Calculated properties

SrHfSi3O9 (P-6c2)
functional: SevenNet-0 (machine-learned potential)
formation energy: -3.10 eV/atom

In3Al2As2Sb3 (R3m), (11-20) surface, 6.7 Å film
functional: revPBE+D3(BJ)
remark: doubtful: it includes the strain energy of another functional's geometry
surface energy: 0.72 J/m2

Fe3Ni2 (I4/mmm), (110) surface, 3.5 Å film
functional: DFT (PBE)
density of states within about 0.2 eV of the Fermi level: 1.081 states/eV per atom
spin polarisation near the Fermi level: -68.05 %
largest spin moment on one atom: 2.929 μB

ordered AlAs0.5P0.5 (P-4m2), neutral aluminum-on-arsenic antisite, supercell of 32 atoms
functional: LAK
net spin moment of the cell: 2 μB
largest spin moment on one atom: 0.190 μB

ZrSnS3Se (P3m1), neutral Se vacancy, 24-atom cell
functional: r²SCAN+D3(BJ)
remark: doubtful: the moment doesn't fit the electron count, so bands are partly filled on this k-mesh
net spin moment of the cell: 1.702 μB
largest spin moment on one atom: 0.248 μB

ordered W0.5Mo0.5N (Pmm2), molybdenum-site tin, on 1 of 8 sublattice sites
functional: MACE-MPA-0 (machine-learned potential)
substitution energy: 4.28 eV

Ge2N4Si (Cc), neutral native germanium interstitial, supercell of 28 atoms
functional: DFT (PBEsol)
largest shift of a host atom: 1.123 Å

CuAu-ordered In0.5Ga0.5P
functional: DFT (PBEsol)
volume: 22.6 Å³/atom

Cd2SSe (R3m), N substituting for S, 1 in 7
functional: SevenNet-0 (machine-learned potential)
substitution energy: 3.23 eV

Ti4VN5 (Immm), (001) surface, 7.4 Å film
functional: r2SCAN meta-GGA
mean distance to the nearest neighbour: 2.014 Å
distance between the film's outermost nuclei: 5.837 Å
shortest distance between two atoms: 1.969 Å

Ga2AlAs2Sb (Cm), (010) surface, 4.2 Å film
functional: DFT (PBE)
electron affinity: 3.73 eV

PbICl (lead chloroiodide), two-dimensional (2D) nanosheet
functional: MACE-MPA-0 (machine-learned potential)
mean in-plane Young's modulus of the sheet: 15.15 N/m

ZrAl3 (zirconium trialuminide) (C2/m), aluminum-site germanium (site 2 of 3), on 1 of 24 sublattice sites
functional: SCAN
density of states within about 0.4 eV of the Fermi level: 0.266 states/eV per atom

ZnIn2Se4 (I-4)
functional: r2SCAN meta-GGA
elastic constant C44: 26.19 GPa
Poisson's ratio (Hill average): 0.268
longitudinal speed of sound in a polycrystal: 3.397 km/s
transverse speed of sound in a polycrystal: 1.912 km/s
elastic Debye temperature: 210.0 K

titania(B) (C2/m)
functional: WC
remark: doubtful: it includes the strain energy of another functional's geometry
formation energy: -3.14 eV/atom
lab value: TiO2 (rutile, P42/mnm): formation enthalpy -944 kJ/mol (298 K)

K2WO4 (potassium wolframate) (P-1)
functional: HSE06@PBE
calculated widest gap near the Fermi level: 6.176 eV
calculated gap between filled and empty levels: 6.176 eV

Ge2HSn2, two-dimensional (2D) nanosheet, fluorine replacing the outermost hydrogen
functional: DFT (PBEsol)
calculated band gap: 0.00 eV

MgV2O6 (C2/m)
functional: DFT (PBEsol)
calculated band gap: 2.52 eV

SnMoSe4 (P-6m2), P substituting for Se (next to 3 Mo), 1 in 16
functional: rev-vdW-DF2
density of states within about 0.4 eV of the Fermi level: 0.351 states/eV per atom

(1 0 0) HgSe4TeZn4 surface (Imm2), 4.2 Å thick layer
functional: DFT (PBE)
ionization potential: 5.46 eV

AlAsIn2Sb2 (P3m1), antimony-site tin (next to 1 Al and 3 In), on 1 of 8 sublattice sites
functional: PET-OMat-S (machine-learned potential)
substitution energy: 0.67 eV

Ru (ruthenium metal) (Fm-3m), (1 1 1) face, 6.6 Å thick layer
functional: r2SCAN meta-GGA
density of states within about 0.2 eV of the Fermi level: 0.940 states/eV per atom

vanadium aluminium carbide MAX phase (P63/mmc), neutral carbon-on-aluminum antisite, vs. pure elements, 32 atoms/cell
functional: TPSS
remark: doubtful: it includes the strain energy of another functional's geometry
formation energy: 3.97 eV

Br6GeZn (R3)
functional: PET-MAD-S 1.6+D3(BJ) (machine-learned potential)
elastic constant C44: 5.01 GPa
Poisson's ratio (Hill average): 0.272

Hf2KLaO6 (I-42m), neutral oxygen-site vacancy (4-fold site), vs. pure elements, 40 atoms/cell
functional: DFT-LDA
remark: doubtful: it includes the strain energy of another functional's geometry
formation energy: 7.14 eV

(0 1 0) O4TiV surface (Pc), 9.1 Å thick layer
functional: DFT (PBEsol)
calculated band gap: 0.00 eV

ordered Mg0.75Zn0.25O (Pm-3m)
functional: PET-OMat-S (machine-learned potential)
bulk modulus: 151 GPa

NbO5V (C2/m)
functional: r2SCAN meta-GGA
formation energy: -2.66 eV/atom

TiMnGa2 (Pmmm)
functional: DFT-LDA
density of states within about 0.2 eV of the Fermi level: 0.730 states/eV per atom
mean Fermi velocity: 3.158 10⁵ m/s
spin polarisation near the Fermi level: 14.13 %
largest spin moment on one atom: 2.434 μB

(0001) CoNi3 surface (P63/mmc), 8.0 Å thick layer
functional: EAM (force field)
surface energy: 2.36 J/m2

(11-20) CdGe2Li2Sn surface (R3m), 4.5 Å thick layer
functional: DFT (PBEsol)
electron affinity: 3.62 eV

SiC (R-3m), (11-20) surface, 13.9 Å film
functional: rev-vdW-DF2
work function: 5.11 eV
lab value: SiC (phase not stated): work function 3.5 eV (effective Richardson value, thermionic emission)